Calculated properties

Cu2TaF8 in P-3m1
functional: DFT-r2SCAN
computed Eg (with SOC): 0.00 eV

BaPt2Sb2 in P4/nmm
functional: DFT-r2SCAN
computed Eg (with SOC): 0.00 eV
lab value: band gap 0 eV (CaBe2Ge2 type, a metal, no gap)